Calculated properties

beta-Ta2H in C222, structure optimized with r2SCAN, axes chosen so that c > b > a / LAK + Boltzmann transport with a constant mean free path (remark: not checked against measurements) / transverse orbital magnetoresistance Δρ/ρ at Bλ = 100 T nm (averaged over three axes): 0.48 % / transverse orbital magnetoresistance Δρ/ρ at Bλ = 1000 T nm (averaged over three axes): 19 % / longitudinal Lorentz-force magnetoresistance Δρ/ρ0 (three-axis mean, B × mean free path = 100 T nm): 0.19 % / longitudinal Lorentz-force magnetoresistance Δρ/ρ0 (three-axis mean, B × mean free path = 1000 T nm): 8.2 %
Li2RhAl in F-43m, cell and coordinates from the r²SCAN meta-GGA / LAK + Boltzmann transport with a constant mean free path (remark: not checked against measurements) / transverse orbital magnetoresistance Δρ/ρ at Bλ = 100 T nm (averaged over three axes): 0.69 % / transverse orbital magnetoresistance Δρ/ρ at Bλ = 1000 T nm (averaged over three axes): 23 % / longitudinal Lorentz-force magnetoresistance Δρ/ρ0 (three-axis mean, B × mean free path = 100 T nm): 0.22 % / longitudinal Lorentz-force magnetoresistance Δρ/ρ0 (three-axis mean, B × mean free path = 1000 T nm): 5.2 %
β-LiSn in I41/amd, cell and coordinates from the r²SCAN meta-GGA / r2SCAN + SOC + Boltzmann transport with a constant mean free path (remark: not checked against measurements) / transverse orbital magnetoresistance Δρ/ρ at Bλ = 100 T nm (averaged over three axes): 3.7 % / transverse orbital magnetoresistance Δρ/ρ at Bλ = 1000 T nm (averaged over three axes): 91 % / longitudinal Lorentz-force magnetoresistance Δρ/ρ0 (three-axis mean, B × mean free path = 100 T nm): 2.0 % / longitudinal Lorentz-force magnetoresistance Δρ/ρ0 (three-axis mean, B × mean free path = 1000 T nm): 33 %
RbAu5 in P6/mmm, cell and coordinates from the r²SCAN meta-GGA / HSE06 + Boltzmann transport with a constant mean free path (remark: not checked against measurements) / transverse orbital magnetoresistance Δρ/ρ at Bλ = 100 T nm (averaged over three axes): 2.3 % / transverse orbital magnetoresistance Δρ/ρ at Bλ = 1000 T nm (averaged over three axes): 49 % / longitudinal Lorentz-force magnetoresistance Δρ/ρ0 (three-axis mean, B × mean free path = 100 T nm): 1.1 % / longitudinal Lorentz-force magnetoresistance Δρ/ρ0 (three-axis mean, B × mean free path = 1000 T nm): 19 %
BaZnSi in P63/mmc, cell and coordinates from the r²SCAN meta-GGA / HSE06 + Boltzmann transport with a constant mean free path (remark: not checked against measurements) / transverse orbital magnetoresistance Δρ/ρ at Bλ = 100 T nm (averaged over three axes): 1.6 % / transverse orbital magnetoresistance Δρ/ρ at Bλ = 1000 T nm (averaged over three axes): 77 % / longitudinal Lorentz-force magnetoresistance Δρ/ρ0 (three-axis mean, B × mean free path = 100 T nm): 0.13 % / longitudinal Lorentz-force magnetoresistance Δρ/ρ0 (three-axis mean, B × mean free path = 1000 T nm): 3.6 %
SrOs2P2 in I4/mmm, r2SCAN structure / r2SCAN + Boltzmann transport with a constant mean free path (remark: not checked against measurements) / transverse orbital magnetoresistance Δρ/ρ at Bλ = 100 T nm (averaged over three axes): 0.39 % / transverse orbital magnetoresistance Δρ/ρ at Bλ = 1000 T nm (averaged over three axes): 21 % / longitudinal Lorentz-force magnetoresistance Δρ/ρ0 (three-axis mean, B × mean free path = 100 T nm): 0.049 % / longitudinal Lorentz-force magnetoresistance Δρ/ρ0 (three-axis mean, B × mean free path = 1000 T nm): 1.9 %
Cr3Si-type Nb3Al, cell and coordinates from the r²SCAN meta-GGA / LAK + Boltzmann transport with a constant mean free path (remark: not checked against measurements; the lattice has imaginary phonons at 295 K in one or more functionals) / transverse orbital magnetoresistance Δρ/ρ at Bλ = 100 T nm (averaged over three axes): 3.9 % / transverse orbital magnetoresistance Δρ/ρ at Bλ = 1000 T nm (averaged over three axes): 75 % / longitudinal Lorentz-force magnetoresistance Δρ/ρ0 (three-axis mean, B × mean free path = 100 T nm): 1.5 % / longitudinal Lorentz-force magnetoresistance Δρ/ρ0 (three-axis mean, B × mean free path = 1000 T nm): 17 %
Cr3Si-type Mo3Sn, cell and coordinates from the r²SCAN meta-GGA / PBEsol + Boltzmann transport with a constant mean free path (remark: not checked against measurements) / transverse orbital magnetoresistance Δρ/ρ at Bλ = 100 T nm (averaged over three axes): 2.2 % / transverse orbital magnetoresistance Δρ/ρ at Bλ = 1000 T nm (averaged over three axes): 38 % / longitudinal Lorentz-force magnetoresistance Δρ/ρ0 (three-axis mean, B × mean free path = 100 T nm): 0.33 % / longitudinal Lorentz-force magnetoresistance Δρ/ρ0 (three-axis mean, B × mean free path = 1000 T nm): 3.4 %
ZrAuGa in P-6m2, cell and coordinates from the r²SCAN meta-GGA / LAK + Boltzmann transport with a constant mean free path (remark: not checked against measurements) / transverse orbital magnetoresistance Δρ/ρ at Bλ = 100 T nm (averaged over three axes): 0.85 % / transverse orbital magnetoresistance Δρ/ρ at Bλ = 1000 T nm (averaged over three axes): 45 % / longitudinal Lorentz-force magnetoresistance Δρ/ρ0 (three-axis mean, B × mean free path = 100 T nm): 0.31 % / longitudinal Lorentz-force magnetoresistance Δρ/ρ0 (three-axis mean, B × mean free path = 1000 T nm): 12 %
Zr6PtSb2 in P-62m, cell and coordinates from the r²SCAN meta-GGA / r2SCAN + Boltzmann transport with a constant mean free path (remark: not checked against measurements) / transverse orbital magnetoresistance Δρ/ρ at Bλ = 100 T nm (averaged over three axes): 1.0 % / transverse orbital magnetoresistance Δρ/ρ at Bλ = 1000 T nm (averaged over three axes): 41 % / longitudinal Lorentz-force magnetoresistance Δρ/ρ0 (three-axis mean, B × mean free path = 100 T nm): 0.58 % / longitudinal Lorentz-force magnetoresistance Δρ/ρ0 (three-axis mean, B × mean free path = 1000 T nm): 22 %
CaSn3 in Pm-3m, cell and coordinates from the r²SCAN meta-GGA / HSE06 + Boltzmann transport with a constant mean free path (remark: not checked against measurements; the lattice has imaginary phonons at 295 K in one or more functionals) / transverse orbital magnetoresistance Δρ/ρ at Bλ = 100 T nm (averaged over three axes): 7.2 % / transverse orbital magnetoresistance Δρ/ρ at Bλ = 1000 T nm (averaged over three axes): 130 % / longitudinal Lorentz-force magnetoresistance Δρ/ρ0 (three-axis mean, B × mean free path = 100 T nm): 2.3 % / longitudinal Lorentz-force magnetoresistance Δρ/ρ0 (three-axis mean, B × mean free path = 1000 T nm): 25 %
Y3PbC in Pm-3m, cell and coordinates from the r²SCAN meta-GGA / HSE06 + Boltzmann transport with a constant mean free path (remark: not checked against measurements) / transverse orbital magnetoresistance Δρ/ρ at Bλ = 100 T nm (averaged over three axes): 0.47 % / transverse orbital magnetoresistance Δρ/ρ at Bλ = 1000 T nm (averaged over three axes): 18 % / longitudinal Lorentz-force magnetoresistance Δρ/ρ0 (three-axis mean, B × mean free path = 100 T nm): 0.077 % / longitudinal Lorentz-force magnetoresistance Δρ/ρ0 (three-axis mean, B × mean free path = 1000 T nm): 1.5 %
CaPt2Ge2 in P4/nmm, cell and coordinates from the r²SCAN meta-GGA / LAK + Boltzmann transport with a constant mean free path (remark: not checked against measurements) / transverse orbital magnetoresistance Δρ/ρ at Bλ = 100 T nm (averaged over three axes): 2.9 % / transverse orbital magnetoresistance Δρ/ρ at Bλ = 1000 T nm (averaged over three axes): 79 % / longitudinal Lorentz-force magnetoresistance Δρ/ρ0 (three-axis mean, B × mean free path = 100 T nm): 1.1 % / longitudinal Lorentz-force magnetoresistance Δρ/ρ0 (three-axis mean, B × mean free path = 1000 T nm): 23 %
B31 RhGe, r2SCAN cell and atomic positions, with c > a > b / HSE06 + Boltzmann transport with a constant mean free path (remark: not checked against measurements) / transverse orbital magnetoresistance Δρ/ρ at Bλ = 100 T nm (averaged over three axes): 1.4 % / transverse orbital magnetoresistance Δρ/ρ at Bλ = 1000 T nm (averaged over three axes): 38 % / longitudinal Lorentz-force magnetoresistance Δρ/ρ0 (three-axis mean, B × mean free path = 100 T nm): 1.1 % / longitudinal Lorentz-force magnetoresistance Δρ/ρ0 (three-axis mean, B × mean free path = 1000 T nm): 32 %
YAl2Si2 in P-3m1, cell and coordinates from the r²SCAN meta-GGA / LAK + Boltzmann transport with a constant mean free path (remark: not checked against measurements) / transverse orbital magnetoresistance Δρ/ρ at Bλ = 100 T nm (averaged over three axes): 0.67 % / transverse orbital magnetoresistance Δρ/ρ at Bλ = 1000 T nm (averaged over three axes): 28 % / longitudinal Lorentz-force magnetoresistance Δρ/ρ0 (three-axis mean, B × mean free path = 100 T nm): 0.63 % / longitudinal Lorentz-force magnetoresistance Δρ/ρ0 (three-axis mean, B × mean free path = 1000 T nm): 30 %
BaPd2As2 in I4/mmm, cell and coordinates from the r²SCAN meta-GGA / PBEsol + Boltzmann transport with a constant mean free path (remark: not checked against measurements) / transverse orbital magnetoresistance Δρ/ρ at Bλ = 100 T nm (averaged over three axes): 5.2 % / transverse orbital magnetoresistance Δρ/ρ at Bλ = 1000 T nm (averaged over three axes): 78 % / longitudinal Lorentz-force magnetoresistance Δρ/ρ0 (three-axis mean, B × mean free path = 100 T nm): 2.0 % / longitudinal Lorentz-force magnetoresistance Δρ/ρ0 (three-axis mean, B × mean free path = 1000 T nm): 26 %
PdGa5 in I4/mcm, cell and coordinates from the r²SCAN meta-GGA / HSE06 + Boltzmann transport with a constant mean free path (remark: not checked against measurements) / transverse orbital magnetoresistance Δρ/ρ at Bλ = 100 T nm (averaged over three axes): 4.4 % / transverse orbital magnetoresistance Δρ/ρ at Bλ = 1000 T nm (averaged over three axes): 120 % / longitudinal Lorentz-force magnetoresistance Δρ/ρ0 (three-axis mean, B × mean free path = 100 T nm): 1.9 % / longitudinal Lorentz-force magnetoresistance Δρ/ρ0 (three-axis mean, B × mean free path = 1000 T nm): 28 %
La5Ni6In11 in Cmmm, r²SCAN geometry, c < a < b setting / r2SCAN + SOC + Boltzmann transport with a constant mean free path (remark: not checked against measurements) / transverse orbital magnetoresistance Δρ/ρ at Bλ = 100 T nm (averaged over three axes): 2.8 % / transverse orbital magnetoresistance Δρ/ρ at Bλ = 1000 T nm (averaged over three axes): 73 % / longitudinal Lorentz-force magnetoresistance Δρ/ρ0 (three-axis mean, B × mean free path = 100 T nm): 1.3 % / longitudinal Lorentz-force magnetoresistance Δρ/ρ0 (three-axis mean, B × mean free path = 1000 T nm): 26 %
LaPtSn in P-62m, cell and coordinates from the r²SCAN meta-GGA / r2SCAN + SOC + Boltzmann transport with a constant mean free path (remark: not checked against measurements) / transverse orbital magnetoresistance Δρ/ρ at Bλ = 100 T nm (averaged over three axes): 1.2 % / transverse orbital magnetoresistance Δρ/ρ at Bλ = 1000 T nm (averaged over three axes): 51 % / longitudinal Lorentz-force magnetoresistance Δρ/ρ0 (three-axis mean, B × mean free path = 100 T nm): 0.37 % / longitudinal Lorentz-force magnetoresistance Δρ/ρ0 (three-axis mean, B × mean free path = 1000 T nm): 9.0 %
InNbS2 in P-6m2, r2SCAN structure / LAK + Boltzmann transport with a constant mean free path (remark: not checked against measurements) / transverse orbital magnetoresistance Δρ/ρ at Bλ = 100 T nm (averaged over three axes): 1.3 % / transverse orbital magnetoresistance Δρ/ρ at Bλ = 1000 T nm (averaged over three axes): 39 % / longitudinal Lorentz-force magnetoresistance Δρ/ρ0 (three-axis mean, B × mean free path = 100 T nm): 0.40 % / longitudinal Lorentz-force magnetoresistance Δρ/ρ0 (three-axis mean, B × mean free path = 1000 T nm): 8.0 %
YAl in Pm-3m, cell and coordinates from the r²SCAN meta-GGA / HSE06 + Boltzmann transport with a constant mean free path (remark: not checked against measurements) / transverse orbital magnetoresistance Δρ/ρ at Bλ = 100 T nm (averaged over three axes): 0.66 % / transverse orbital magnetoresistance Δρ/ρ at Bλ = 1000 T nm (averaged over three axes): 39 % / longitudinal Lorentz-force magnetoresistance Δρ/ρ0 (three-axis mean, B × mean free path = 100 T nm): 0.073 % / longitudinal Lorentz-force magnetoresistance Δρ/ρ0 (three-axis mean, B × mean free path = 1000 T nm): 1.1 %
BaGe3 in P63/mmc, cell and coordinates from the r²SCAN meta-GGA / LAK + Boltzmann transport with a constant mean free path (remark: not checked against measurements) / transverse orbital magnetoresistance Δρ/ρ at Bλ = 100 T nm (averaged over three axes): 1.2 % / transverse orbital magnetoresistance Δρ/ρ at Bλ = 1000 T nm (averaged over three axes): 27 % / longitudinal Lorentz-force magnetoresistance Δρ/ρ0 (three-axis mean, B × mean free path = 100 T nm): 0.59 % / longitudinal Lorentz-force magnetoresistance Δρ/ρ0 (three-axis mean, B × mean free path = 1000 T nm): 12 %
ScFeB4 in Pbam, r²SCAN geometry, c < a < b setting / PBEsol + Boltzmann transport with a constant mean free path (remark: not checked against measurements) / transverse orbital magnetoresistance Δρ/ρ at Bλ = 100 T nm (averaged over three axes): 1.5 % / transverse orbital magnetoresistance Δρ/ρ at Bλ = 1000 T nm (averaged over three axes): 34 % / longitudinal Lorentz-force magnetoresistance Δρ/ρ0 (three-axis mean, B × mean free path = 100 T nm): 0.66 % / longitudinal Lorentz-force magnetoresistance Δρ/ρ0 (three-axis mean, B × mean free path = 1000 T nm): 9.4 %
WAl4 in Cm, r²SCAN geometry, c < a < b setting / r2SCAN + Boltzmann transport with a constant mean free path (remark: not checked against measurements) / transverse orbital magnetoresistance Δρ/ρ at Bλ = 100 T nm (averaged over three axes): 1.2 % / transverse orbital magnetoresistance Δρ/ρ at Bλ = 1000 T nm (averaged over three axes): 40 % / longitudinal Lorentz-force magnetoresistance Δρ/ρ0 (three-axis mean, B × mean free path = 100 T nm): 0.35 % / longitudinal Lorentz-force magnetoresistance Δρ/ρ0 (three-axis mean, B × mean free path = 1000 T nm): 11 %